compound  space group  system  method  remark  result
amorphous 2:1:3 indium-gallium-zinc oxide  -  Ga atom (bonded to 4 O; 3.85 Å from the defect) at an O vacancy (charge 0; the missing O was bonded to 2 In and 1 Zn; nearest metals In at 1.7 Å, In at 2.2 Å, Zn at 2.4 Å, In at 3.0 Å and In at 3.1 Å)  r2SCAN  such values missed their lab check; a learned potential made the glass  ⁷¹Ga quadrupolar coupling constant C_Q 11.6 MHz; electric field gradient asymmetry parameter 0.73
the reaction Ru(cyclo[CH2CHCHCHCHCH])(CO)3* → Ru(CO)3* + cyclo[CH2CHCHCHCHCH]* on Ru(10-11)  -  -  harmonic transition-state theory on r²SCAN+rVV10//rev-vdW-DF2  the same calculation in rev-vdW-DF2 missed its lab check on barriers; an adsorbate's ring lies on the surface, and has nearly left its metal; the barrier may be too low, as DFT didn't follow the whole path; the barrier may be far too high, as the path may not begin at the reactant's lowest pose  200 °C forward rate constant, log10(k/s⁻¹) 7.0; 300 °C forward rate constant, log10(k/s⁻¹) 8.1; 400 °C forward rate constant, log10(k/s⁻¹) 8.9
monoclinic HfO2  P21/c, No. 14  W_Hf–V_O complex, O site, CN = 4 (Hf), d_avg = 2.20 Å, M = 2 μB (q = 0), 3 μB (q = -1), metastable at q = -1  DD-r²SCAN  such values missed their lab check  Franck–Condon relaxation energy in charge state 0 after a vertical transition from charge state -1 0.86 eV; mean number of phonons emitted (Huang–Rhys factor) on relaxing in charge state 0 from the charge -1 geometry 26; effective phonon energy ħΩ in charge state 0, along the 0/-1 configuration coordinate 26 meV; Franck–Condon relaxation energy in charge state -1 after a vertical transition from charge state 0 0.80 eV; mean number of phonons emitted (Huang–Rhys factor) on relaxing in charge state -1 from the charge 0 geometry 23; effective phonon energy ħΩ in charge state -1, along the 0/-1 configuration coordinate 26 meV
hydroxylated α-Al2O3(0001) surface bearing 15.3 bridging OH per nm²  -  reaction O-Ta(NtBu)(NEt2)2* + H2O → O-Ta(NtBu)(NEt2)(OH)* + HNEt2 (co-reactant's ligand exchange; following O-H* + Ta(NtBu)(NEt2)3 → O-Ta(NtBu)(NEt2)2* + HNEt2; the grafted Ta is bonded to one O and two OH of the surface), lateral cell size 1.37 nm²  r²SCAN+rVV10  not checked against measurements  ΔE_rxn (separated reactants → separated products) -0.36 eV; energy of the separated products relative to the separated reactants for the best site identified -0.86 eV; energy change on going from infinitely separated reactants to surface-bound products, before any desorb -0.13 eV
α-cristobalite SiO2(101) with 4.9 single silanols per nm²  -  reaction O-SiH2(SiH3)* + H2O → O-SiH2(OH)* + SiH4 (co-reactant's ligand exchange; following O-H* + Si3H8 → O-SiH2(SiH3)* + SiH4; the grafted Si is bonded to one O of the surface), 1.63 nm² cell  RPBE//r²SCAN+rVV10  not checked against measurements  initial-state adsorption energy ΔE_ads (negative if energetically favourable) -0.32 eV; ΔE_rxn (separated reactants → separated products) -1.28 eV; energy of the separated products relative to the separated reactants for the best site identified -1.34 eV; energy change on going from infinitely separated reactants to surface-bound products, before any desorb -1.20 eV; desorption energy of the gaseous byproduct -0.09 eV
hydroxyl-terminated hexagonal La2O3(0001) with a surface OH density of 10.0 nm⁻²  -  band of the bend of OH bonded to two La (mixed with the bend of OH bonded to three La; one mode per cell) at the reacting site after the step O-H* + HfCl4 → O-HfCl3* + HCl, A_cell = 1.2 nm²  rev-vdW-DF2  not checked against measurements; one of several forms of this termination; the product may have lower forms; less sure, as it couples to atoms that were held  absolute IR intensity A per cell (E-field perpendicular to the surface) 1.4 km/mol
4H-SiC(000-1) with a full monolayer of hydrogen atop the surface carbon atoms  -  O atom (in HO2; bonded to O, and to C of the surface) of reacted O2 (turned into HO2 (with H from the slab, on C)), adsorbed at an areal density of 1.02/nm²  r²SCAN ΔSCF on r²SCAN+rVV10 geometries  not checked against measurements; other products may be lower  initial-state term of ΔE_B(O 1s) relative to O attached to 2 H in H2O gas 1.00 eV
fluorinated β-Ga2O3(010) with 11.6 F/nm²  -  ligand transfer F* + BCl3 → Cl* + BFCl2, which hands Cl to a top Ga atom (originally bonded to 3 F and 2 O), A = 1.37 nm² per surface cell  ωB97M-V//r²SCAN+rVV10  not checked against measurements; the ligand ends on another atom; the surface is metastable, as it has a lower form  ΔE_rxn (separated reactants → separated products) -0.99 eV
the reaction CH3CH2CH2C* → CH3CH2CHC* + H* on Rh(100)  -  -  harmonic transition-state theory on RPBE//rev-vdW-DF2  -  200 °C forward rate constant, log10(k/s⁻¹) 7.7; 300 °C forward rate constant, log10(k/s⁻¹) 8.7; 400 °C forward rate constant, log10(k/s⁻¹) 9.4; log10 of the reverse rate constant in s⁻¹ at 300 °C, per site at unit coverages 8.4
amorphous 2:3:1 indium-gallium-zinc oxide  -  O atom (bonded to 3 Ga and 1 Zn; to 2 Ga and 1 Zn without the defect; 2.94 Å from the defect) at an O vacancy with one H 2.5 Å away (charge -1; as H on metal; the missing O was bonded to 2 Ga and 1 Zn; the metals nearest to the vacant site are Ga at 1.4 Å, Zn at 1.6 Å, Ga at 2.9 Å, Ga at 3.4 Å and Zn at 3.4 Å)  r2SCAN  such values missed their lab check; a learned potential made the glass; metals trap two of the electrons, and in HSE06 such forms are almost never as stable as charge +1  electric quadrupole coupling constant C_Q of the O-17 nucleus 2.05 MHz; electric field gradient asymmetry parameter 0.54
AlN(0001), with three F for every four top Al atoms  -  Si atom (bonded to 4 Cl, and to F of the surface) of intact adsorbed SiCl4, coverage 1.00 per nm²  r²SCAN ΔSCF on r²SCAN+rVV10 geometries  not checked against measurements; the slab has an unscreened polarization field; at best metastable, as a reacted form is lower; a bond of the surface opens  silicon 2p3/2 core-electron binding energy shift (ΔCEBE) from Si bonded to 4 Cl in gaseous SiCl4 0.91 eV; initial-state term of ΔE_B(Si 2p3/2) relative to Si attached to 4 Cl in SiCl4 gas 2.22 eV; final-state contribution to the Si 2p3/2 core-level shift relative to Si bonded to 4 Cl in gas-phase SiCl4 -1.31 eV
reactant complex of the gas-phase protolysis MoH2(EtCp)2 + HCl → MoH(EtCp)2Cl + H2  -  S = 0  r²SCAN-D4//ωB97X-D3(BJ)  not checked against measurements  relative enthalpy ΔH at 298 K (isolated reactants taken as zero) -39.8 kJ/mol
reaction Ni(dmap)2* → Ni(CH3N(CH3)CH2C(CH3)O)(dmap)* + H* on Al-terminated NiAl(100)  -  dmap: 1-dimethylamino-2-propoxide  harmonic transition-state theory on r²SCAN+rVV10//rev-vdW-DF2  the same calculation in rev-vdW-DF2 missed its lab check on barriers; the barrier may be too low, as DFT didn't follow the whole path  log10 of the reactive sticking coefficient at 300 °C 0.0
(Sr, Mo) co-doped monoclinic HfO2 (P21/c) with 6.25% Sr and 6.25% Mo on the cation sites  -  σ = 0, single SQS configuration, Hf28Sr2Mo2O64  r²SCAN+rVV10  not checked against measurements  shortest lattice parameter of the pseudocubic cell 5.114 Å; intermediate edge length of the pseudocubic cell 5.215 Å; longest pseudocubic lattice constant 5.266 Å
Si on C's site near the interface of nitrided SiO2 on the polar faces of 4H-SiC  -  0.4 Å into the 4H-SiC from interface 2, the C face, (000-1), of 4H-SiC against nitrided SiO2, at a site bonded to 1 O + 3 Si, Fermi level at the VBM of 4H-SiC, against Si and graphite  r2SCAN  one site in one model; not checked against measurements  formation energy of the defect with charge q = +1 0.27 eV; formation energy of the defect with charge q = 0 0.23 eV
monoclinic HfO2(010) film contacted on both sides by Mo(110)  -  Hf atom (bonded to 6 O at 1.99 to 2.63 Å; bonded to the added O; 2.5 Å into the monoclinic HfO2(010) from the electrode's outer plane) at interstitial O (1.5 Å outside the electrode's outer plane) in a stack  PBEsol ΔSCF on r²SCAN geometries  atoms' shifts narrowly missed their lab check; one small model of the interface; without the defect, a final state screened by an electron from the metal, up to 1 eV under the poorly screened one; a final state screened by an electron from the metal, up to 1 eV under the poorly screened one; the frozen core made Hf's shifts 21% too large in test molecules  Hf 4f binding energy shift with respect to the same atom without the defect 0.22 eV; Hf 4f core-level shift in the initial-state approximation, with respect to the same atom in the absence of the defect 0.13 eV; Hf 4f ΔBE, final-state part (with defect minus without, same atom) 0.09 eV
Mo  Im-3m  ordered alloy with Os on 1 of 16 Mo sites, neutral Mo15Os cell of symmetry Pm-3m, in tension along [100], other stresses relaxed  r2SCAN  -  relative change in volume ΔV/V_0 under 12.5% tensile strain 4.8 %; relative change in volume ΔV/V_0 under 13.8% tensile strain 4.9 %; relative change in volume ΔV/V_0 under 15% tensile strain 4.7 %
the aqueous oxidation of the Si-Si bond of SiF3-SiH3 (a cluster model of silicon) by H2SO5  -  3 further explicit waters, etchant at 1 mol/L, its parts already together, multistep oxidation  PBE0-D3(BJ)/SMD//B3LYP-D4  this method missed its lab check; in ωB97M-V/SMD it lies below a neighboring minimum, so is no barrier from that side  Gibbs free energy of the first transition state (Si-O bond formation and H transfer) relative to the separated reactants at 25 °C 56.7 kJ/mol
Si2N2O  Cmc21, No. 36  point defect Sb_Si, net magnetization 0 μB (q = -1), 1 μB (q = -2)  r2SCAN  one charge is never the lowest (negative U); the same atoms are lower as another defect; such energies were too low in their lab check  vertical excitation energy from the defect level to the CBM, initial charge state -2 2.20 eV; vertical luminescence energy for valence-band hole capture, initial defect charge -2 3.43 eV
cubic Y2O3  Ia-3  Al on Y's site, on the Y site with 6 O neighbours at a mean 2.28 Å, net spin 2 μB at charge +2 and 1 μB at charge +1  DD-r²SCAN  such values missed their lab check  Franck–Condon relaxation energy in charge state +2 after a vertical transition from charge state +1 1.26 eV; mean number of phonons emitted (Huang–Rhys factor) on relaxing in charge state +2 from the charge +1 geometry 33; effective phonon energy ħΩ in charge state +2, along the +2/+1 configuration coordinate 34 meV; Franck–Condon relaxation energy in charge state +1 after a vertical transition from charge state +2 1.37 eV; mean number of phonons emitted (Huang–Rhys factor) on relaxing in charge state +1 from the charge +2 geometry 33; effective phonon energy ħΩ in charge state +1, along the +2/+1 configuration coordinate 36 meV
bare Ir(111) surface  -  ordered monolayer of the carboxylic acid C13H10O2 (R-COOH → RCOO* + ½ H2, R = biphenyl-4-yl), surface density 3.93 molecules per nm², 2 in each cell  rev-vdW-DF2  -  mean molecule–substrate bond count 2 per molecule; average O–Ir bond length (molecule–surface) 2.11 Å
Ta substitution for Si at the (114)[1-10] symmetric tilt GB in C11b-type WSi2  -  one solute per 0.82 nm² of GB, occupying the most loosely packed Si site  r2SCAN  not checked against measurements  solute segregation energy, referenced to a substitutional site in bulk WSi2 (negative values favour segregation) -2.02 eV
F⁻ attack on a Si(OSiH3)(OH)2-OSiH3 cluster representing SiO2 with Si–O bond rupture in aqueous medium  -  6 additional explicit H₂O, etchant at 1 mol L⁻¹, associative reaction path  r²SCAN-D4/SMD//B3LYP-D4  this method missed its lab check  ΔG‡ at 25 °C (maximum rise in G from the reactants or any prior minimum) 52.2 kJ/mol; log10 k (Eyring, per bond, k in s⁻¹, 25 °C, 1 M etchant) 3.7
HCO adsorbed on the Si-terminated Mo3Si(110) surface precovered with 17.7 Si atoms/nm²  -  lateral cell area: 1.35 nm²  r²SCAN+rVV10//rev-vdW-DF2  the same calculation in rev-vdW-DF2 missed its lab check on clean surfaces; the surface itself rearranges; the search may have missed a lower arrangement of the layer  formation energy referenced to gas-phase CH4, H2O and H2 1.32 eV; adsorption energy difference from the bare surface (positive if weaker) -0.48 eV